Computed values

r2SCAN+rVV10 predicts that rhenium cluster (n = 2) on a bare GaAs(110) substrate (most stable 3D or vertical isomer) has a minimum intra-cluster Re-Re bond length of 2.21 Å, a shortest interatomic distance to Ga in the surface of 2.36 Å, an overall charge state of the cluster from Bader charge analysis of 0.15 e, a cluster net spin magnetic moment from Hirshfeld analysis of 0.1 Bohr magnetons and a cluster–support adhesion energy, E_adh (gas-phase cluster fixed in the adsorbed geometry as reference, positive for binding) of 5.59 eV.